Computed values

Formula & System & Method & Calculated minimum vertical band gap [eV] \\
\hline
clinopyroxene NaScGe2O6 & (001) facet, 5.3 Å film & HSE06 & 3.931 \\